Computed values

| Formula | Symmetry | System | Functional | Remark | Result |
|---|---|---|---|---|---|
| monoclinic Cs₅Nb₁₂O₃₂ | P2/m | - | r²SCAN | - | formation energy per atom -2.82 eV atom⁻¹ |
| trigonal MnNi₂Pt₃ | P3̄m1 | - | r²SCAN | the magnetic order is undecided | maximum on-site magnetic moment 3.99 μ_B; net magnetization 0.00 T; absolute spin polarisation at the Fermi level 0.00 %; energy gain of the FM state over the most stable alternative spin configuration -2 meV per magnetic atom |
| cubic La₃Pd₁₂ThS₁₆ | Fm3̄ | - | r²SCAN | - | volume 19.3 Å3/atom |
| BaIrSi | P4/nmm | elements: metals | r²SCAN | another defect is cheaper | minimum swap energy ΔE_swap over pairs of unlike atoms 4.46 eV |
| cubic Al₃₂BiAs₃₁(110) surface | P4̄3m | - | r²SCAN | - | surface energy σ 0.82 J m⁻² |
| Y4Te3S3 | R3m | (11-20) surface | r2SCAN+rVV10 | - | surface energy σ 0.64 J m⁻² |
| monoclinic Mn₃(PO₄)₂ (manganous phosphate) | P2₁/c | ion: Cu, by: interstitial, directions: 1 | r2SCAN+U (on a learned potential's structures, which DFT didn't relax again where its forces were small, with any size correction from that potential's own relaxations) | - | lowest energy barrier for long-range migration of interstitial Cu 1.30 eV |
| beta-diplatinum silicide | - | - | r²SCAN | - | calculated band gap Eg 0.00 eV |